[B3LYP-D4/C-PCM with no outer waters] aqueous [Sb(C2H4NO2)(OH)5]⁻, octahedral, singlet, ligand bound by 1 amine N; ligand, in any protonation state: glycinate: Sb–N(amine) distance = 2.243 Å, shortest bond distance r(Sb–OH) = 1.986 Å, Sb–OH bond length (max) = 2.017 Å